Formula, Symmetry, Method, Result
NbVO2Cl4, "P1, No. 1", r2SCAN, E_f -1.97 eV atom⁻¹
LaPdAuO4, "C2/c, No. 15", r2SCAN, calculated direct band gap 0.70 eV
NaMo3N4, R3m, PBEsol, bulk elastic modulus 236 GPa
CuP2, "P21/c, No. 14", r2SCAN, G 59 GPa; modulus of elasticity 148 GPa